rev-vdW-DF2 run on Os on W's site in free-standing monolayer 2H-WS2 finished: q at E_F = E_VBM + E_g/2 = 0.00 e
dielectric-dependent range-separated hybrid r2SCAN run on C substitutional at the S site of freestanding single-layer 1T-SnS2 (remark: a further charge may be stable) finished: q at E_F = E_VBM + E_g/2 = 1 e, largest stable q (signed) = 1 e, stable charge state, min. = -1 e